Calculations on the Re (0001)–TaN (10−10) (tungsten carbide type) interface with r2SCAN+rVV10 yield a work of separation of 3.16 J/m^2, a metal–substrate work of adhesion W$_{a}$ (not exceeding 2σ_metal) of 3.16 J/m^2, a wetting angle of 90.8 ° and an interlayer distance at the interface of 1.93 Å.
Calculations on the junction between In$_{0.0625}$Ga$_{0.9375}$As$_{0.5625}$Sb$_{0.4375}$ and Al$_{0.6875}$Ga$_{0.3125}$As$_{0.5625}$Sb$_{0.4375}$ grown on InP(001) with HSE06 with spin–orbit coupling yield a conduction band lineup (Al$_{0.6875}$Ga$_{0.3125}$As$_{0.5625}$Sb$_{0.4375}$ measured from In$_{0.0625}$Ga$_{0.9375}$As$_{0.5625}$Sb$_{0.4375}$) of 0.542 eV, a valence band lineup (In$_{0.0625}$Ga$_{0.9375}$As$_{0.5625}$Sb$_{0.4375}$ measured from Al$_{0.6875}$Ga$_{0.3125}$As$_{0.5625}$Sb$_{0.4375}$) of 0.336 eV, a calculated bandgap of In$_{0.0625}$Ga$_{0.9375}$As$_{0.5625}$Sb$_{0.4375}$ of 0.648 eV and a calculated bandgap of Al$_{0.6875}$Ga$_{0.3125}$As$_{0.5625}$Sb$_{0.4375}$ of 1.53 eV.
With r2SCAN+rVV10 with HSE06 band edges, we obtain for MgO (100) deposited on BeTe (110) a valence band lineup (MgO measured from BeTe) of -0.724 eV and a conduction band lineup (MgO measured from BeTe) of 3.59 eV.
Calculations on an Al (111) contact to single-layer PdSe$_{2}$ with r2SCAN+rVV10 (remark: the sheet didn't stay whole) yield an unrelaxed W$_{sep}$ of 1.96 J/m^2, an equilibrium interlayer distance d$_{eq}$ of 2.26 Å, a WF of the contact of 4.12 eV and a sheet-induced vacuum level shift of 0.948 eV.
With r2SCAN+rVV10 with HSE06 band edges, we obtain for KCl (110) deposited on RbTbS$_{2}$ (10-14) (remark: 4f levels left out) a valence band lineup (KCl measured from RbTbS$_{2}$) of -2.21 eV and a conduction band lineup (KCl measured from RbTbS$_{2}$) of 1.26 eV.
With r2SCAN+rVV10, we obtain for P63/mmc BN(0001) on Pna21 ZnCl2(010) a work of separation of 0.210 J/m^2, a shortest distance across the interface of 3.25 Å and a dipole potential step across the interface of -0.215 eV.
Calculations on the junction between β-Ga$_{1.75}$In$_{0.25}$O$_{3}$ and β-Al$_{1.25}$In$_{0.5}$Ga$_{0.25}$O$_{3}$ grown on β-Al$_{0.25}$In$_{0.25}$Ga$_{1.5}$O$_{3}$(−201) with a dielectric-dependent hybrid with spin–orbit coupling (remark: this method failed a lab check: barrier for holes) yield a valence band lineup (β-Ga1.75In0.25O3 measured from β-Al1.25In0.5Ga0.25O3) of 0.0963 eV.
Calculations on SrBeSi$_{2}$N$_{4}$ [P-62c, No. 190] (partner: Ag(111)) with r2SCAN+rVV10 yield a W$_{ad}$ on Ag(111) (r²SCAN+rVV10) of 1.04 J/m^2.
With r2SCAN+rVV10, we obtain for Ag (110) on a Cu$_{3}$AsS$_{4}$ (010) substrate a shortest distance across the interface of 2.51 Å and a dipole potential step across the interface of -0.793 eV.
When SiO2 (phase not stated) is measured, the band gap is 9.0 eV (indirect). Calculations on pure-silica chabazite (SiO$_{2}$) with DFT-HSE06 yield a calculated band gap E$_{g}$ of 7.55 eV.
Calculations on P-3m1 CaZn2P2(0001) on P63/mmc InSe(0001) with r2SCAN+rVV10 with HSE06 band edges yield a valence band lineup (CaZn$_{2}$P$_{2}$ measured from InSe) of 1.39 eV and a conduction band lineup (CaZn$_{2}$P$_{2}$ measured from InSe) of 1.77 eV.
With r2SCAN+rVV10 with HSE06 band edges, we obtain for Fm-3m SrF2(110) on P63/mmc MoSe2(0001) a valence band lineup (SrF$_{2}$ measured from MoSe$_{2}$) of -3.30 eV and a conduction band lineup (SrF$_{2}$ measured from MoSe$_{2}$) of 4.37 eV.
Calculations on Fm-3m Rh(100) on Pm-3m TiIr3(100), fit 2 with r2SCAN+rVV10 yield a work of separation of 6.89 J/m^2, a shortest distance across the interface of 2.69 Å and a contact potential difference of 0.0308 eV.
With r2SCAN+rVV10, we obtain for HgF$_{2}$ (100) on a SnF$_{4}$ (001) substrate a work of separation of 0.648 J/m^2, a shortest distance across the interface of 2.66 Å and a dipole potential step across the interface of -0.201 eV.
With r2SCAN+rVV10, we obtain for Au (111) on a LuTaO$_{4}$ (010) substrate a shortest distance across the interface of 2.70 Å and a dipole potential step across the interface of 0.445 eV.
Calculations on P6222 NbSi2(10-10) on Pna21 MgSiN2(100) with r2SCAN+rVV10 with HSE06 band edges (remark: this method failed a lab check: a barrier's change between two metals on one substrate) yield a Schottky barrier to the conduction band of 2.30 eV and a Schottky barrier to the valence band of 3.28 eV.
With DFT-r2SCAN, we obtain for Fe$_{6}$Si$_{2}$H [Fm-3m, No. 225] a lattice mismatch strain with hexagonal BN(0001) for the best simple match that retains symmetry of 2.5 %.
Calculations on the junction between In$_{0.125}$Ga$_{0.875}$As$_{0.125}$Sb$_{0.875}$ and In$_{0.25}$Al$_{0.375}$Ga$_{0.375}$As$_{0.25}$Sb$_{0.75}$ grown on GaSb(001) with HSE06 with spin–orbit coupling yield a conduction band lineup (In$_{0.25}$Al$_{0.375}$Ga$_{0.375}$As$_{0.25}$Sb$_{0.75}$ measured from In$_{0.125}$Ga$_{0.875}$As$_{0.125}$Sb$_{0.875}$) of 0.183 eV, a valence band lineup (In$_{0.125}$Ga$_{0.875}$As$_{0.125}$Sb$_{0.875}$ measured from In$_{0.25}$Al$_{0.375}$Ga$_{0.375}$As$_{0.25}$Sb$_{0.75}$) of 0.224 eV, a calculated bandgap of In$_{0.125}$Ga$_{0.875}$As$_{0.125}$Sb$_{0.875}$ of 0.404 eV and a calculated bandgap of In$_{0.25}$Al$_{0.375}$Ga$_{0.375}$As$_{0.25}$Sb$_{0.75}$ of 0.811 eV.
Calculations on SrSnO$_{3}$ (001) on an ilmenite-type CaSnO$_{3}$ (10-14) substrate, coincidence cell 2 with r2SCAN+rVV10 yield a work of separation of 2.02 J/m^2, a shortest distance across the interface of 2.06 Å and a dipole potential step across the interface of -0.452 eV.
Calculations on Ta4CN [C2/m] with r2SCAN+rVV10 yield a mean atomic volume of 13.5 Å³ per atom.
With r2SCAN+rVV10, we obtain for Fm-3m YSb(100) on P63/mmc Zr(10-11) a work of separation of 2.29 J/m^2, a shortest distance across the interface of 3.01 Å and a contact potential difference of 0.205 eV.
Calculations on SrF$_{2}$ (111) deposited on PbF$_{2}$ (111) with r2SCAN+rVV10 with HSE06 band edges yield a valence band lineup (SrF$_{2}$ measured from PbF$_{2}$) of -2.15 eV and a conduction band lineup (SrF$_{2}$ measured from PbF$_{2}$) of 1.50 eV.
With DFT-r2SCAN, we obtain for a Eu contact on BeTe (110) an interfacial energy per unit area (γ$_{int}$) of -3.26 J/m^2.
With r2SCAN+rVV10, we obtain for Pt$_{2}$Si (112) on a BaSnO$_{3}$ (110) substrate, coincidence cell 3 a shortest distance across the interface of 1.71 Å and a dipole potential step across the interface of 0.416 eV.
With r2SCAN+rVV10, we obtain for NbPd$_{3}$ (001) on a MgO (100) substrate a shortest distance across the interface of 2.14 Å and a dipole potential step across the interface of 2.67 eV.
With r2SCAN+rVV10, we obtain for Au (111) on a BAs (111)B substrate, coincidence cell 2 (remark: this method failed a lab check: work of separation) a work of separation of 1.77 J/m^2.
With r2SCAN+rVV10, we obtain for monolayer GeS on TaS2 an unrelaxed W$_{sep}$ of 0.376 J/m^2, an equilibrium interlayer distance d$_{eq}$ of 2.97 Å, a WF of the contact of 6.10 eV and a sheet-induced vacuum level shift of -0.725 eV.
Calculations on Au (111) on a LaTe (100) substrate, coincidence cell 2 with r2SCAN+rVV10 yield a work of separation of 1.82 J/m^2, a shortest distance across the interface of 2.91 Å and a contact potential difference of 2.50 eV.
Calculations on the Ni (001)–TiO$_{2}$ (110) (rutile type) interface with r2SCAN+rVV10 yield an interlayer distance at the interface of 1.37 Å.
With r2SCAN+rVV10, we obtain for TiN (100) on a NaN$_{3}$ (11-20) substrate a shortest distance across the interface of 2.47 Å and a dipole potential step across the interface of 1.06 eV.
Calculations on NaI (100) deposited on Y$_{6}$WO$_{12}$ (11-20) with r2SCAN+rVV10 with HSE06 band edges yield a valence band lineup (NaI measured from Y$_{6}$WO$_{12}$) of 0.509 eV and a conduction band lineup (NaI measured from Y$_{6}$WO$_{12}$) of 0.560 eV.
With a dielectric-dependent hybrid with spin–orbit coupling, we obtain for the junction between Ca$_{0.5}$Sr$_{0.5}$SnO$_{3}$ and PbTiO$_{3}$ grown on SrTiO$_{3}$(001) (remark: this method failed a lab check: barrier for electrons) a conduction band lineup (PbTiO3 measured from Ca0.5Sr0.5SnO3) of -0.680 eV.